Computed values

## Sb2In2Se3Te3 [Pm, monoclinic]
PBE+D3(BJ) results
volume: 30 Å³ per atom

## GaAlNP [R3m, rhombohedral]
WC results
volume: 15 Å³ per atom